Calculated properties

Compound & Space group & System & Functional & Result & experiment \\
\hline
tetragonal intermetallic LaIrSn3 & I4mm, tetragonal & - & DFT-PBEsol & crystallographic density Dx 9.250 g/cm³; average nearest-neighbor distance ⟨dNN⟩ 2.737 Å; cell parameter a 4.758 Å; unit cell dimension c 10.90 Å; average distance from the Sn site to the atoms in its nearest-neighbour shell 2.860 Å & - \\
cubic K2AgRhF6 (potassium silver rhodium fluoride) & Fm-3m, cubic & - & DFT-r2SCAN & crystallographic density Dx 4.213 g/cm³; average nearest-neighbor distance ⟨dNN⟩ 2.231 Å; cell parameter a 8.596 Å; average distance d_avg from K to the 12 nearest atoms 3.044 Å & - \\
cubic intermetallic Y3NiAl4 & Im-3m, cubic & - & DFT-r2SCAN & crystallographic density Dx 4.257 g/cm³; average nearest-neighbor distance ⟨dNN⟩ 3.016 Å; cell parameter a 6.966 Å; average distance d_avg from Y to the 8 nearest atoms 3.016 Å; average distance d_avg from Ni to the 8 nearest atoms 3.016 Å & - \\
triclinic Co2Ir2Sb4TeSe3 & P1, triclinic & - & DFT-HSE06 & crystallographic density Dx 9.662 g/cm³; average nearest-neighbor distance ⟨dNN⟩ 2.506 Å; cell parameter a 6.149 Å; b-axis lattice constant 6.151 Å; unit cell dimension c 6.152 Å; average distance d_avg from Ir to the 6 nearest atoms 2.587 Å & - \\
tetragonal Li2LuAlO4 (lithium lutetium aluminum oxide) & I-42m, tetragonal & - & DFT-r2SCAN & crystallographic density Dx 5.783 g/cm³; average nearest-neighbor distance ⟨dNN⟩ 1.861 Å; cell parameter a 4.981 Å; unit cell dimension c 6.476 Å; average distance from the Lu site to its 8 nearest neighbors 2.489 Å & - \\
monoclinic Li4Ba3SrP4 (lithium barium strontium phosphide) & C2/m, monoclinic & - & DFT-PBEsol & crystallographic density Dx 3.770 g/cm³; average nearest-neighbor distance ⟨dNN⟩ 2.790 Å; cell parameter a 18.44 Å; b-axis lattice constant 4.444 Å; unit cell dimension c 7.703 Å; β angle of the conventional unit cell 114.7 degrees & - \\
cubic InTaF6 (indium tantalum fluoride) & Fm-3m, cubic & - & DFT-r2SCAN & crystallographic density Dx 3.309 g/cm³; average nearest-neighbor distance ⟨dNN⟩ 2.016 Å; cell parameter a 9.369 Å & - \\
rhombohedral PdCo3Si4 (palladium cobalt silicide) & R3, rhombohedral & - & DFT-r2SCAN & crystallographic density Dx 7.212 g/cm³; average nearest-neighbor distance ⟨dNN⟩ 2.329 Å; cell parameter a 6.325 Å; unit cell dimension c 7.886 Å; average distance from the Pd site to its 13 nearest neighbors 2.600 Å & - \\
rhombohedral TiNb2C2 (titanium niobium carbide) & R-3m, rhombohedral & - & DFT-r2SCAN & crystallographic density Dx 6.830 g/cm³; average nearest-neighbor distance ⟨dNN⟩ 2.170 Å; cell parameter a 3.126 Å; unit cell dimension c 22.22 Å; average distance from the Ti site to its 6 nearest neighbors 2.208 Å & - \\
triclinic Ag4Sn2Se3STe2 & P1, triclinic & - & DFT-r2SCAN & crystallographic density Dx 5.671 g/cm³; average nearest-neighbor distance ⟨dNN⟩ 2.563 Å; cell parameter a 7.240 Å; b-axis lattice constant 7.411 Å; unit cell dimension c 7.431 Å; average distance d_avg from Se to the 4 nearest atoms 2.625 Å & - \\
Cu3Ag & I4/mmm & - & DFT-r2SCAN & crystallographic density Dx 9.578 g/cm³; average nearest-neighbor distance ⟨dNN⟩ 2.634 Å; cell parameter a 3.725 Å; unit cell dimension c 7.460 Å; average distance from the Ag site to its 12 nearest neighbors 2.635 Å & - \\
tetragonal AgCd2BO4 & I-42m, tetragonal & - & DFT-r2SCAN & crystallographic density Dx 6.793 g/cm³; average nearest-neighbor distance ⟨dNN⟩ 1.779 Å; cell parameter a 4.971 Å; unit cell dimension c 8.062 Å; average distance from the Cd site to its 4 nearest neighbors 2.182 Å & - \\
cubic intermetallic Ti2WNi & Fm-3m, cubic & +1.5% uniaxial strain along [001] & DFT-r2SCAN & crystallographic density Dx 9.617 g/cm³; average nearest-neighbor distance ⟨dNN⟩ 2.667 Å; minimum first-shell coordination distance d_min of Ti 2.667 Å; maximum first-shell bond length around titanium 2.667 Å; average transverse strain -0.432 % & - \\
rhombohedral MgTe (magnesium telluride) & R3m, rhombohedral & - & DFT-r2SCAN & crystallographic density Dx 3.731 g/cm³; average nearest-neighbor distance ⟨dNN⟩ 2.799 Å; cell parameter a 4.575 Å; unit cell dimension c 44.76 Å; average distance from the Te site to its 4 nearest neighbors 2.800 Å & MgTe (wurtzite, P63mc): density 3.86 g/cm³ (calculated (X-ray) density) \\
PbTa2O6 & C2/m & - & DFT-PBEsol & crystallographic density Dx 8.319 g/cm³; average nearest-neighbor distance ⟨dNN⟩ 1.953 Å; cell parameter a 10.01 Å; b-axis lattice constant 3.850 Å; unit cell dimension c 7.580 Å; β angle of the conventional unit cell 114.6 degrees & - \\
chalcopyrite CuTlSe2 & - & - & DFT-PBEsol & crystallographic density Dx 7.024 g/cm³; average nearest-neighbor distance ⟨dNN⟩ 2.467 Å; cell parameter a 5.846 Å; unit cell dimension c 11.79 Å; average distance d_avg from Tl to the 4 nearest atoms 2.711 Å & density 7.11 g/cm³ (chalcopyrite, low-temperature form), a = 5.844, c = 11.65 Å (chalcopyrite, L.T., 298 K) \\
CdAg & I41/amd & - & DFT-r2SCAN & crystallographic density Dx 9.770 g/cm³; average nearest-neighbor distance ⟨dNN⟩ 2.949 Å; cell parameter a 4.170 Å; unit cell dimension c 8.613 Å; average distance from the Cd site to its 12 nearest neighbors 2.981 Å & - \\
monoclinic Sb4S2Te3Se & Pm, monoclinic & - & r2SCAN+D3(BJ) & crystallographic density Dx 5.803 g/cm³; average nearest-neighbor distance ⟨dNN⟩ 2.843 Å; cell parameter a 7.136 Å; b-axis lattice constant 4.110 Å; unit cell dimension c 10.16 Å; β angle of the conventional unit cell 103.4 degrees & - \\
monoclinic SnSiGe2S4Se4 & C2/m, monoclinic & - & rVV10 & crystallographic density Dx 4.499 g/cm³; average nearest-neighbor distance ⟨dNN⟩ 2.512 Å; cell parameter a 24.84 Å; b-axis lattice constant 3.599 Å; unit cell dimension c 6.267 Å; β angle of the conventional unit cell 104.1 degrees & - \\
tetragonal KZnSb (potassium zinc antimonide) & P4/nmm, tetragonal & - & DFT-PBEsol & crystallographic density Dx 4.459 g/cm³; average nearest-neighbor distance ⟨dNN⟩ 2.993 Å; cell parameter a 4.589 Å; unit cell dimension c 8.002 Å; average distance from the Zn site to its 4 nearest neighbors 2.769 Å & - \\
NaC2O2 & C2/m & - & DFT-PBEsol & crystallographic density Dx 2.042 g/cm³; average nearest-neighbor distance ⟨dNN⟩ 1.484 Å; cell parameter a 12.41 Å; b-axis lattice constant 6.233 Å; unit cell dimension c 3.433 Å; β angle of the conventional unit cell 104.5 degrees & - \\
Na2HgBr2Cl2 & Cmmm & - & DFT-r2SCAN & crystallographic density Dx 4.203 g/cm³; average nearest-neighbor distance ⟨dNN⟩ 2.796 Å; cell parameter a 7.852 Å; b-axis lattice constant 12.08 Å; unit cell dimension c 3.975 Å; average distance d_avg from Br to the 4 nearest atoms 2.905 Å & - \\
rhombohedral BaIn2P2 (barium indium phosphide) & R-3m, rhombohedral & - & DFT-r2SCAN & crystallographic density Dx 5.065 g/cm³; average nearest-neighbor distance ⟨dNN⟩ 2.771 Å; cell parameter a 4.201 Å; unit cell dimension c 27.60 Å; average distance from the Ba site to its 6 nearest neighbors 3.219 Å & - \\
AlSb & Pa-3 & - & DFT-r2SCAN & crystallographic density Dx 4.575 g/cm³; average nearest-neighbor distance ⟨dNN⟩ 2.636 Å; cell parameter a 7.559 Å; average distance d_avg from Sb to the 4 nearest atoms 2.703 Å & AlSb (F-43m): density 4.26 g/cm³ (300 K) \\
BaMg2Sb2 & Fddd & - & DFT-r2SCAN & crystallographic density Dx 4.283 g/cm³; average nearest-neighbor distance ⟨dNN⟩ 2.944 Å; cell parameter a 9.562 Å; b-axis lattice constant 11.80 Å; unit cell dimension c 11.80 Å; average distance from the Sb site to its 4 nearest neighbors 2.854 Å & BaMg2Sb2 (Al2CaSi2 type, P-3m1): density 4.47 g/cm³ (X-ray density) \\
trigonal Zn3CdAt8 & P-3m1, trigonal & - & HSE06+D3 & crystallographic density Dx 7.534 g/cm³; average nearest-neighbor distance ⟨dNN⟩ 2.958 Å; cell parameter a 8.439 Å; unit cell dimension c 7.106 Å; average distance d_avg from Cd to the 6 nearest atoms 3.044 Å; average distance d_avg from Zn to the 6 nearest atoms 2.950 Å & - \\
Ti3Ta6MoW2 & Immm & - & DFT-r2SCAN & crystallographic density Dx 13.65 g/cm³; average nearest-neighbor distance ⟨dNN⟩ 2.736 Å; cell parameter a 4.623 Å; b-axis lattice constant 9.127 Å; unit cell dimension c 9.758 Å; average distance d_avg from Mo to the 8 nearest atoms 2.767 Å & - \\
AlRuAs & P4/nmm & - & DFT-r2SCAN & crystallographic density Dx 7.068 g/cm³; average nearest-neighbor distance ⟨dNN⟩ 2.517 Å; cell parameter a 4.155 Å; unit cell dimension c 5.525 Å; average distance from the Al site to its 10 nearest neighbors 2.755 Å & - \\
orthorhombic RbH2I & Pmmn, orthorhombic & - & r2SCAN+D3(BJ) & crystallographic density Dx 3.269 g/cm³; average nearest-neighbor distance ⟨dNN⟩ 1.915 Å; cell parameter a 5.094 Å; b-axis lattice constant 5.414 Å; average distance from the Rb site to its 6 nearest neighbors 3.174 Å & - \\
CsNaLiLaI6 & R3 & - & DFT-r2SCAN & crystallographic density Dx 4.042 g/cm³; average nearest-neighbor distance ⟨dNN⟩ 3.167 Å; cell parameter a 8.182 Å; unit cell dimension c 22.60 Å; average distance d_avg from Na to the 6 nearest atoms 3.259 Å; average distance d_avg from Li to the 6 nearest atoms 3.091 Å & - \\
orthorhombic intermetallic Ti5Mo & Cmmm, orthorhombic & - & DFT-PBEsol & crystallographic density Dx 5.682 g/cm³; average nearest-neighbor distance ⟨dNN⟩ 2.666 Å; cell parameter a 4.534 Å; b-axis lattice constant 13.85 Å; unit cell dimension c 3.121 Å; average distance from the Mo site to its 8 nearest neighbors 2.655 Å & - \\
triclinic Ag2Zn2AlGaSe6 & P1, triclinic & - & DFT-HSE06 & crystallographic density Dx 5.202 g/cm³; average nearest-neighbor distance ⟨dNN⟩ 2.441 Å; cell parameter a 7.096 Å; b-axis lattice constant 7.100 Å; unit cell dimension c 7.177 Å; average distance from the Se site to its 4 nearest neighbors 2.517 Å & - \\